Crystal & System & Method & Remark & Segregation energy E_seg (zero: solute substituting in bulk NiSi₂, negative: bound) [eV] \\
\hline
S substituting for Si at the coincidence NiSi₂–TiN interface (Si-terminated NiSi₂(111), N-terminated TiN(111)) & solute at an Si site, 2.0 Å from the interface plane, 0.88 nm² of interface per solute atom, matching 7:12 surface unit cells, rotated 10.9°, TiN at -2.8% and -2.8% strain & r2SCAN & not checked against measurements; an idealized interface, with no sites tried inside the TiN & -1.29 \\
W occupying a Ni site at the coincidence-site-lattice Σ5 (210)[001] symmetric tilt boundary in fluorite NiSi₂ & solute on the Ni site 1.8 Å away from the interface plane, boundary area of 1.30 nm² per solute atom & r2SCAN & not checked against measurements & -0.21 \\